Calculated properties

LAK on r2SCAN geometries run on amorphous InGaZnO₄ generated with a cooling rate of 270 K/ps, Ga atom (neighbours O at 1.88, 1.88, 1.94, 1.96 and 2.10 Å; nearest metal Zn at 2.73 Å; 2.7 Å from the defect) at interstitial H (charge +1; as a hydroxyl; nearest metals Zn at 2.3 Å, Zn at 2.5 Å, Ga at 2.7 Å, Ga at 3.0 Å and In at 3.0 Å) (remark: such values missed their lab check; a learned potential made the glass) finished: ⁷¹Ga quadrupolar coupling constant C_Q = -6.3 MHz, η (EFG) = 0.24
r2SCAN+rVV10 run on Q³ α-cristobalite SiO₂(101) surface (4.9 SiOH nm⁻²), band of the Si-O stretch of OH bonded to Hf and Si (one mode per cell) at the reacting site after the step O-HfCl3* + MeOH → O-HfCl2(OMe)* + HCl (earlier: HfCl4 binds at O-H and loses Cl as HCl), in-plane cell area of 1.6 nm² (remark: the product may have lower forms) finished: average length of the stretching bonds = 1.670 Å, k∥ (Cartesian, interatomic, along the bond) = 19.5 eV/Å²
r2SCAN run on CuAl₂ (I4/mcm), pair made of the Al vacancy and N in an interstitial position (remark: not checked against measurements) finished: formation energy relative to the most stable N site in the extreme Cu-rich limit, where a native defect has zero formation energy = 0.80 eV, formation energy relative to the most stable N site in the extreme Al-rich limit, where a native defect has zero formation energy = 1.24 eV, formation energy relative to the most stable N site, at the midpoint of the chemical potential range = 1.02 eV
ωB97M-V//ωB97X-D3(BJ) run on gas-phase dissociation ZrF(NMe2)2⁺ → ZrF(NMe2) + NMe2⁺ (rearranged) (remark: not checked against measurements; a ground state's spin is unsure) finished: D(0 K) = 4.00 eV
r2SCAN+rVV10 run on hydroxylated monoclinic ZrO₂(001), with 7.5 bridging OH per nm², after replacing 0.9 OH per nm² by F, surface area of 1.07 nm² per cell (remark: from a provisional projection) finished: initial-state average ICOHP of the back bonds to O left unbroken, for surface Zr that gains 1 added F neighbours = -4.35 eV, back-bond strength as mean ICOHP after modification, intact Zr–O bonds of surface Zr bonded to 1 added F = -4.41 eV
rev-vdW-DF2 run on Hf(cyclo[CCHCHCHCH])CpCl adsorbed on Hf/N-terminated HfN(100) finished: Bader charge on the adsorbate (net) = -0.94 e, ΔΦ (after minus before adsorption) at one adsorbate per 1.54 nm² = 0.22 eV, highest unscaled harmonic adsorbate frequency ω_max = 3157 1/cm
r2SCAN ΔSCF on r2SCAN+rVV10 geometries run on hydroxyl-covered monoclinic HfO₂(-111) with OH densities of 2.3 nm⁻² (terminal) and 2.3 nm⁻² (bridging), Hf atom (bonded to 4 O, and to 2 O of the surface) of intact adsorbed Hf(OiPr)4, at a coverage of 0.57/nm² (remark: its lab check passed, but had no case like this; its calibration, in a metal, may not carry over; less sure for a transition metal in a compound) finished: Hf 4f7/2 core-level binding energy (CLBE, from the surface's pre-adsorption vacuum level, aligned to one measured peak) = 21.10 eV
RPBE//r2SCAN+rVV10 run on rearranged form of bare C54-TiSi₂(001), after adsorbing 3.8 S per nm², removal of one surface atom as SiS(g), surface area of 1.57 nm² per cell (remark: not checked against measurements; a rebuilt layer, which a real surface needn't reach; an upper bound) finished: energy cost of removal at the easiest site found, with any ligands abstracted from the surface = 3.39 eV